HSE06 hybrid DFT predicts that ordered Co2Si0.5Ge0.5 (Pmc21, No. 26) (remark: doubtful: the cell isn't fully relaxed) has a magnetization M of 1.0 μB per atom.
DFT (PBEsol) gives IrCo2PdGa4 (C2) a magnetization M of 0.2 μB per atom.
DFT (PBEsol) gives Ir3Co4 (Immm, No. 71) (at 6 GPa) a magnetization M of 0.5 μB per atom.
r2SCAN meta-GGA predicts that NbCo2 (P63/mmc) (-4.5% biaxial strain in the (10-10) plane) has a magnetization M of 1.1 μB per atom.
LDA+U predicts that CuS2C2O6F6 (P-1) (-1.5% uniaxial strain along [010]) has a magnetization M of 0.1 μB per atom.
DFT (PBEsol) predicts that CoAg2CuSn2 (Immm, No. 71) (remark: not the ground state) has a magnetization M of 0.1 μB per atom.
r²SCAN+rVV10 gives Ba2FeTaO6 (barium iron tantalate) (P4/mmm, No. 123) (+1.6% biaxial strain in the (001) plane) (remark: not the ground state) a magnetization M of 0.5 μB per atom.
Experimentally, Co0.6Ni0.4 (alloy, Fm-3m) has a saturation moment per atom of 1.33 μB. DFT (PBEsol) predicts that Co3Ni2 (P4/mmm, No. 123) has a magnetization M of 1.3 μB per atom.
rMS-RPBEl gives HfPdCoGa (F-43m, No. 216) a magnetization M of 0.4 μB per atom.
r2SCAN meta-GGA gives Fe3In (P63/mmc) a magnetization M of 2.0 μB per atom.
vdW-DF predicts that vanadium dioxide(R) (+1.5% shear strain between [110] and [001]) has a magnetization M of 0.3 μB per atom.
WC predicts that Fe3Ni (Cmmm) has a magnetization M of 1.8 μB per atom.